r²SCAN gives GaAl4 (space group I4/mmm) a shear modulus of 28 GPa and a Young modulus of 76 GPa.
r²SCAN predicts that the (112̄0) Be1 O8 Si2 Zn3 surface (space group R3) has a surface energy of 1.19 J/m^2.